crystal	symmetry	case	method	remark	result
cubic In2O3	-	Sn_In-C_O complex, ground-state structure at each charge state q	DFT-HSE06	the supercell may bias an open shell's anisotropy; not checked against measurements	formation energy relative to the unstrained crystal at -1.5% hydrostatic volume strain, defect charge 0 54 meV; formation energy relative to the unstrained crystal at +1.5% hydrostatic volume strain, defect charge 0 -54 meV; formation energy relative to the unstrained crystal at -2% biaxial strain in the (001) plane, most stable orientation, defect charge 0 -8 meV; formation energy relative to the unstrained crystal at +2% biaxial strain in the (001) plane, most stable orientation, defect charge 0 -120 meV; change in defect formation energy at -1% strain under uniaxial stress along [110] for charge state 0, most favorable orientation -3 meV; change in defect formation energy at +1% strain under uniaxial stress along [110] for charge state 0, most favorable orientation -29 meV
alpha-Al2O3	-	Ge_Al-Ge_Al complex, ground-state structure at each charge state q	DFT-HSE06	the pair may not be bound; not checked against measurements	change in charged-state formation energy at EF = VBM, q = -2, hydrostatic ΔV/V = -1.5% 603 meV; change in charged-state formation energy at EF = VBM, q = -2, hydrostatic ΔV/V = +1.5% -596 meV; E_form(ε_biax = -2%) − E_form(ε_biax = 0), (001) plane, q = -2, EF = EV 1520 meV; E_form(ε_biax = +2%) − E_form(ε_biax = 0), (001) plane, q = -2, EF = EV -1914 meV; change in defect formation energy at -1% strain under uniaxial stress along [100] for charge state -2, most favorable orientation, Fermi level at the VBM 241 meV; change in defect formation energy at +1% strain under uniaxial stress along [100] for charge state -2, most favorable orientation, Fermi level at the VBM -376 meV
HfSiO4	I41/amd	Co on Hf's site, in its lowest form at each charge	DFT-HSE06	the supercell may bias an open shell's anisotropy; not checked against measurements	change in charged-state formation energy at EF = VBM, q = -1, hydrostatic ΔV/V = -1.5% -79 meV; change in charged-state formation energy at EF = VBM, q = -1, hydrostatic ΔV/V = +1.5% 61 meV; E_form(ε_biax = -2%) − E_form(ε_biax = 0), (001) plane, q = -1, EF = EV -347 meV; E_form(ε_biax = +2%) − E_form(ε_biax = 0), (001) plane, q = -1, EF = EV 214 meV; change in defect formation energy at -1% strain under uniaxial stress along [100] for charge state -1, most favorable orientation, Fermi level at the VBM -98 meV; change in defect formation energy at +1% strain under uniaxial stress along [100] for charge state -1, most favorable orientation, Fermi level at the VBM 41 meV
wurtzite GaN	P6_3mc	Mg_Ga-Cd_Ga complex, ground-state structure at each charge state q	DFT-HSE06	not checked against measurements	change in charged-state formation energy at EF = VBM, q = -1, hydrostatic ΔV/V = -1.5% 222 meV; change in charged-state formation energy at EF = VBM, q = -1, hydrostatic ΔV/V = +1.5% -220 meV; E_form(ε_biax = -2%) − E_form(ε_biax = 0), (001) plane, q = -1, EF = EV 490 meV; E_form(ε_biax = +2%) − E_form(ε_biax = 0), (001) plane, q = -1, EF = EV -671 meV; change in defect formation energy at -1% strain under uniaxial stress along [100] for charge state -1, most favorable orientation, Fermi level at the VBM 48 meV; change in defect formation energy at +1% strain under uniaxial stress along [100] for charge state -1, most favorable orientation, Fermi level at the VBM -128 meV